At the PBEsol level, Nb2TiC3 (space group No. 71) (remark: without LO-TO splitting) shows a highest Γ-point phonon frequency of 650 cm^-1.
At the PET-OMAD-S (machine-learned potential) level, AlTe (space group No. 225) (remark: without LO-TO splitting) shows a highest Γ-point phonon frequency of 161 cm^-1.